Calculated properties

## Mg₄TlAg₃ (Im3̄m)
r2SCAN results
V/N: 19 Å³/atom